First-principles data

crystal, space group, system, functional, remark, emission width at 0 K (electron capture at charge +1) [eV]
monoclinic hafnia, "P2_1/c, monoclinic", "Ba_Hf–V_O complex, O site surrounded by 3 Hf atoms averaging 2.08 Å away, m_tot(q = +1) = 1 μB, m_tot(q = 0) = 0 μB", HISS, one charge is never the lowest (negative U); such values missed their lab check, 0.59